r2SCAN predicts that a Si dangling bond (backed by two Si and one Ge, a model of the Pb1 centre) with added Cl near the interface of SiO$_2$ on Si$_{0.75}$Ge$_{0.25}$(001) pseudomorphic to Si (1.0 Å into the Si0.75Ge0.25 from interface 1) (remark: one site in one model; shallow levels aren't counted; a lower structure may be missing; its depth differs with its charge) has a stable charge across the gap of Si0.75Ge0.25 of 0.00 e. HISS gives Ge on Si's site near the interface of pseudomorphic Si0.75Ge0.25 on Si(001) (7.5 Å into the Si from interface 1, at a site bonded to 4 Si) (remark: one site in one model; shallow levels aren't counted) a stable charge across the gap of Si0.75Ge0.25 of 0.00 e.